B3LYP-D4/C-PCM with no outer waters run on aqueous [Ge(C2H4NO2)2(OH)2], octahedral, singlet, ligand bound by 2 amine N and 2 carboxyl O; ligand, in any protonation state: glycinate finished: O-H bond length of the most positive H = 0.969 Å, zero-point energy = 447.8 kJ/mol, coordination number of Ge = 6
B3LYP-D4/C-PCM with no outer waters run on aqueous [Al(CH4N2O)(H2O)5]³⁺, octahedral, singlet, ligand bound by 1 carbonyl O; ligand, in any protonation state: urea finished: O-H bond length of the most positive H = 0.973 Å, zero-point energy = 507.0 kJ/mol, coordination number of Al = 6
B3LYP-D4/C-PCM with no outer waters run on [RuF(H2O)5]2+ in water, octahedral structure, 2S + 1 = 2 finished: O-H bond length of the most positive H = 0.974 Å, zero-point energy = 342.5 kJ/mol, coordination number of Ru = 6
B3LYP-D4/C-PCM with no outer waters run on [RuF(OH)2(H2O)3] in aqueous solution, octahedral structure, 2S + 1 = 2 finished: O-H bond length of the most positive H = 0.973 Å, zero-point energy = 273.7 kJ/mol, coordination number of Ru = 6
B3LYP-D4/C-PCM with no outer waters run on aqueous [Ru(NH3)5(H2O)]³⁺, octahedral, doublet finished: O-H bond length of the most positive H = 0.973 Å, zero-point energy = 585.5 kJ/mol, coordination number of Ru = 6
B3LYP-D4/C-PCM with no outer waters run on [Sb(H2PO4)(OH)2(H2O)2] in aqueous solution, roughly square pyramidal, singlet, ligand bound by 1 phosphoryl O, protonated at phosphoryl O ×2; ligand, in any protonation state: phosphate finished: O-H bond length of the most positive H = 0.972 Å, zero-point energy = 294.6 kJ/mol, coordination number of Sb = 5
B3LYP-D4/C-PCM with no outer waters run on [TeO(C2O4)(OH)3]- (solvent: water), distorted octahedral, singlet, ligand bound by 2 carboxyl O; ligand, in any protonation state: oxalate finished: O-H bond length of the most positive H = 0.976 Å, zero-point energy = 182.2 kJ/mol, coordination number of Te = 6
B3LYP-D4/C-PCM with no outer waters run on [La(HO2)(H2O)7]2+ in water, distorted capped square antiprismatic, singlet, ligand bound by 1 O and 1 OH, protonated at coordinated O; ligand, in any protonation state: peroxide finished: O-H bond length of the most positive H = 0.970 Å, zero-point energy = 471.3 kJ/mol, coordination number of La = 9
B3LYP-D4/C-PCM with no outer waters run on [Zn(C2H7NO)(H2O)4]2+ in water, octahedral, singlet, ligand bound by 1 alcohol OH and 1 amine N, protonated at coordinated alcohol O; ligand, in any protonation state: ethanolamine finished: O-H bond length of the most positive H = 0.971 Å, zero-point energy = 520.4 kJ/mol, coordination number of Zn = 6
B3LYP-D4/C-PCM with no outer waters run on aqueous [La(H2O)9]³⁺, tricapped trigonal prismatic, singlet finished: O-H bond length of the most positive H = 0.970 Å, zero-point energy = 554.2 kJ/mol, coordination number of La = 9
B3LYP-D4/C-PCM with no outer waters run on [TiCl3(OH)(H2O)2] in aqueous solution, singlet state, distorted octahedral geometry finished: O-H bond length of the most positive H = 0.972 Å, zero-point energy = 171.1 kJ/mol, coordination number of Ti = 6
B3LYP-D4/C-PCM with no outer waters run on [Ce(OH)4(H2O)2] in aqueous solution, singlet state, distorted octahedral geometry finished: O-H bond length of the most positive H = 0.971 Å, zero-point energy = 238.8 kJ/mol, coordination number of Ce = 6